Calculated properties

disodium hexafluoroiridate (P3̄1m, #162); PET-OMat-S (machine-learned potential); volume per atom: 14.0 Å^3/atom
ordered Mg₀.₇₅Zn₀.₂₅O (Pmmm, #47); LDA; volume per atom: 9.2 Å^3/atom
Nb₂MoAl (Fm3̄m, #225); PET-OMat-S (machine-learned potential); volume per atom: 17.0 Å^3/atom
SrMn₂N₃ (Cmcm, #63), -1.5% biaxial strain in the (010) plane; r2SCAN; volume per atom: 13.6 Å^3/atom